First-principles data

Q: What does PBEsol give for hexagonal YTe (P-6m2, No. 187)?
A: The formation energy is -1.36 eV/atom.

Task: estimate the r2SCAN result for Na3VTe4 (R3m).
Answer: formation energy -0.74 eV/atom

Task: estimate the rVV10 result for monoclinic ZrVS3Se (Pm, No. 6).
Answer: formation energy -1.18 eV/atom

Q: What does rev-vdW-DF2 give for monoclinic Au2AgCu2Zn2 (C2/m, No. 12) (remark: doubtful: it includes the strain energy of another functional's geometry)?
A: The formation energy is -0.09 eV/atom.

Q: What does rev-vdW-DF2 give for monoclinic Cd2SnS3 (C2/m, No. 12) (C2/m-ordered) (remark: doubtful: it includes the strain energy of another functional's geometry)?
A: The formation energy is -0.61 eV/atom.

Task: estimate the LDA result for tetragonal ordered PbS0.2Se0.8 (I4/m, No. 87) (remark: doubtful: it includes the strain energy of another functional's geometry).
Answer: formation energy -0.54 eV/atom

Task: estimate the LAK result for orthorhombic Ca4Ga3Ge (Pmm2, No. 25) (remark: doubtful: it includes the strain energy of another functional's geometry).
Answer: formation energy -0.51 eV/atom

Q: What does LDA give for orthorhombic Ga4NP2As (Pmm2, No. 25)?
A: The formation energy is -0.38 eV/atom.

Task: estimate the rev-vdW-DF2 result for trigonal TaPt4S6Se4 (P3m1, No. 156).
Answer: formation energy -0.52 eV/atom

Q: What does r2SCAN give for Y5Sc3As2P6 (R-3m)?
A: The formation energy is -1.78 eV/atom.

Q: What does LDA give for Hg3ZnS2Se2 (P3m1) (remark: doubtful: it includes the strain energy of another functional's geometry)?
A: The formation energy is -0.32 eV/atom.

Task: estimate the PBEsol result for monoclinic Co3Ni3Cu (Cm, No. 8).
Answer: formation energy 0.04 eV/atom

Q: What does r2SCAN give for tetragonal Ni7Ir (P4/mmm, No. 123) (remark: doubtful)?
A: The formation energy is 0.10 eV/atom.

Task: estimate the PET-OMat-S (machine-learned potential) result for hexagonal Pt2Zn (P6_3/mmc, No. 194).
Answer: formation energy -0.33 eV/atom

Task: estimate the LDA result for hexagonal LaAuSb (P6_3/mmc, No. 194) (remark: doubtful: it includes the strain energy of another functional's geometry).
Answer: formation energy -0.98 eV/atom

Task: estimate the PET-OMat-S (machine-learned potential) result for orthorhombic La3ScBiSb3 (Amm2, No. 38).
Answer: formation energy -1.08 eV/atom

Q: What does r2SCAN give for Co3Cu7 (Cm) (remark: doubtful: it includes the strain energy of another functional's geometry)?
A: The formation energy is 0.10 eV/atom.

Task: estimate the r2SCAN result for cubic Ir7Sn (Fm-3m, No. 225).
Answer: formation energy 0.01 eV/atom

Task: estimate the PBEsol result for MnFe2Al4 (R-3m) (remark: not the ground state).
Answer: formation energy -0.27 eV/atom

Task: estimate the PBEsol result for trigonal Cd4Zn2Se5Te (P3m1, No. 156).
Answer: formation energy -0.52 eV/atom

Q: What does PBEsol give for TaVNi12In2 (I4/mmm)?
A: The formation energy is -0.25 eV/atom.

Q: What does SevenNet-0+D3(BJ) (machine-learned potential) give for orthorhombic ordered TiSn0.5Si0.5O4 (Imm2, No. 44)?
A: The formation energy is -2.61 eV/atom.

Q: What does HSE06 give for orthorhombic BaCa2Sn (Cmcm, No. 63)?
A: The formation energy is -0.52 eV/atom.

Q: What does MS2 give for monoclinic InSbTe2 (C2/m, No. 12) (remark: doubtful: it includes the strain energy of another functional's geometry)?
A: The formation energy is -0.09 eV/atom.

Q: What does r2SCAN give for Ba2Ag4CuGe3 (P-4m2)?
A: The formation energy is -0.24 eV/atom.

Q: What does PET-OMAD-S (machine-learned potential) give for orthorhombic BeSiN2 (Pca2_1, No. 29)?
A: The formation energy is -1.27 eV/atom.

Task: estimate the r2SCAN result for hexagonal ErTi3N4 (P6_3/mmc, No. 194).
Answer: formation energy -1.87 eV/atom

Task: estimate the PBEsol result for orthorhombic Be3ZnTe3S (Ima2, No. 46).
Answer: formation energy -0.45 eV/atom

Task: estimate the r2SCAN result for La2Cd6SiGe (Amm2).
Answer: formation energy -0.41 eV/atom

Task: estimate the mBEEF result for trigonal Sr2CdH6 (P-3m1, No. 164).
Answer: formation energy -0.31 eV/atom

Q: What does LAK give for W6AgSe8 (R-3) (remark: doubtful: it includes the strain energy of another functional's geometry)?
A: The formation energy is -0.25 eV/atom.

Task: estimate the LDA result for BiSbSe3 (C2/m) (remark: doubtful: it includes the strain energy of another functional's geometry).
Answer: formation energy 0.00 eV/atom